crystal & symmetry & functional & remark & result \\
\hline
BiCuGe₂S₆ & C2/c & DFT (r2SCAN) & - & ρ 4.40 g/cm^3 \\
BaTmAgSe₃ & Cmcm & hybrid DFT (HSE06) & 4f levels left out & computed minimum direct energy gap 2.37 eV \\
AgAuBr₄ & C2/c & r2SCAN+rVV10 & - & E above hull 0.0 meV per atom; cohesive energy 2.44 eV per atom; ρ 6.28 g/cm^3; formation energy per atom including spin-orbit coupling -0.293 eV per atom \\
CsZr₂(AsO₄)₃ & R-3c & DFT (r2SCAN) & - & bulk/shear modulus ratio 2.20; longitudinal elastic wave velocity (vl) 5.94 km/s; transverse wave speed cT 3.16 km/s; vm 3.53 km/s; T_Debye 413 K; glass limit of κ_lat 1.1 W/(m·K) \\
Ca₂PdZn₄Si₃ & P-4m2 & DFT (r2SCAN) & - & volume-normalized absorption cross section of a small nanosphere in water (400–700 nm) 11 μm²/μm³; volume-normalized absorption cross section of a small nanosphere in water (700–1350 nm) 8.8 μm²/μm³ \\
Ti₂MnSi₂ & Immm & DFT (r2SCAN) & - & minimum Si–Si interatomic distance 2.33 Å; nearest-neighbour Mn–Si distance 2.36 Å; nearest-neighbour Ti–Si distance 2.65 Å \\
Ba7SeS5 & Cmcm & r2SCAN+rVV10 & - & average net Bader charge per Ba atom 1.32 e; average net Bader charge per Se atom -1.50 e; average net Bader charge per S atom -1.51 e \\
BaZn(SO4)2 & P-3 & DFT (r2SCAN) & - & elastic constant C15 -0.6 GPa \\